formula; symmetry; method; result
tetragonal Ag8 Rh1; I4/mmm, #139; r²SCAN; enthalpy of formation 0.08 eV/atom
tetragonal Dy1 P2 Pd4; P4_2/mnm, #136; r²SCAN; volume per atom 15.9 A^3/atom